Formula, Space group, Case, Method, Remark, Result
CuGa3P2Se2, #115, -, PET-OMAD-S (machine-learned potential), -, "elastic constant C44 48.09 GPa; Poisson's ratio (Hill) 0.289; isotropic aggregate VP 4.963 km s⁻¹; speed of sound (shear waves, polycrystal) 2.703 km s⁻¹; Debye temperature from elastic constants 326.6 K"
Y2Zr4Pt5Rh, #139, -, PET-MAD-S 1.6 (machine-learned potential), -, Debye temperature from elastic constants 187.8 K
AgCuSn, #187, -, r²SCAN, -, mean atomic volume 18.3 Å^3/atom
Hf2RuPd, #123, -, PET-OMat-S (machine-learned potential), -, E_form -0.69 eV atom⁻¹
BeCd2O3, #44, -, HISS, -, computed band gap 2.74 eV
MgPb2SnTe4, C2/m, -, GGA-PBEsol, -, orientationally averaged effective hole mass (harmonic average) 0.139 m_e; polycrystalline shear modulus in the Voigt-Reuss-Hill approximation 24.63 GPa; Young's modulus (Voigt–Reuss–Hill average) 62.74 GPa; Poisson's ratio (Hill) 0.273; isotropic aggregate VP 3.322 km s⁻¹
Ga4N3As, #8, -, r²SCAN, -, computed band gap 0.00 eV
PbRuTeO6, P312, -1% biaxial strain in the (0001) plane, GGA-PBEsol, without LO-TO splitting, maximum zone-center phonon frequency (no LO-TO splitting) 637 1/cm